First-principles data

Task: estimate the r²SCAN+rVV10 result for the reaction NH2* + H2O2 → OOH* + NH3 (surface group's replacement) on amorphous Si3N4 with 4.3 NH2 and 4.3 NH per nm² (1.16 nm² supercell) (remark: its edge-sharing tetrahedra may be unusually reactive; one patch of a glass that a learned potential made).
Answer: zero-point correction to the reaction energy (from the separated reactants to the separated products) -0.01 eV

Q: What does r²SCAN+rVV10 give for the ligand transfer F* + Al(CH3)3 → CH3* + AlF(CH3)2, which hands CH3 to a top Hf atom (originally bonded to 6 F; already with 1 CH3 in place of as many F) on HfF$_{4}$ (100) surface (1.52 nm² surface cell) (remark: the product has a lower form)?
A: The zero-point correction to the reaction energy (from the separated reactants to the separated products) is 0.01 eV.

Q: What does r²SCAN+rVV10 give for the reaction Br* + H* → HBr(g) (recombinative desorption) at the two atoms of the upper terrace's last dimer (Si-Br and Si-H) on otherwise H-covered Si(001)-2×1 with rebonded SB steps (4.73 nm² cell) (remark: a structure isn't fully relaxed)?
A: The zero-point correction to the reaction energy (to the separated products) is -0.08 eV.

Task: estimate the r²SCAN+rVV10 result for the etch step (*Sb)2GaF → the surface without it + GaF(g) (GaF leaving; once the site has reacted with 1 HF) on clean GaSb(110) slab (1.58 nm² surface cell).
Answer: zero-point correction to the reaction energy (to the separated products) -0.04 eV